Computed values

amorphous InGaZnO4 (cooled at 270 K/ps), O atom (neighbours Ga at 1.88 Å (which has 4 O), Ga at 1.97 Å (5 O), In at 2.24 Å (5 O), In at 2.55 Å (6 O)), defect-free, quenched sample 3 by HSE06 ΔSCF on r2SCAN geometries (remark: not checked against measurements; a learned potential made the glass) → ΔE_B(O 1s) with respect to the pristine-film O average 0.21 eV
90° (1 0 0)/(0 1 0) asymmetric grain boundary in MnP-type NiSi by r²SCAN → areal excess volume 0.09 angstrom, smallest distance between two Si atoms 2.49 angstrom, minimum Si–Ni separation 2.20 angstrom, smallest distance between two Ni atoms 2.40 angstrom
the aqueous cleavage of the Si-O bond of Si(OSiH3)2(CH3)-OSiH3 (a cluster model of a low-k organosilicate) by NH2OH (by its O), 3 further explicit waters, etchant at 1 mol/L, associative path by ωB97M-V/SMD//B3LYP-D4 (remark: this method missed its lab check; the change with temperature is unreliable) → ΔG‡(80 °C, largest rise from reactants or any earlier minimum) 109.1 kJ mol⁻¹, log10 of the per-bond transition state theory rate in s⁻¹ at 80 °C in 1 M etchant -3.3
Cu (Fm-3m), Mn on Cu's site at the extrinsic stacking fault on (111) by RPBE on r2SCAN geometries (remark: not checked against measurements) → segregation energy at the site closest to the fault plane (negative = bound) -0.012 eV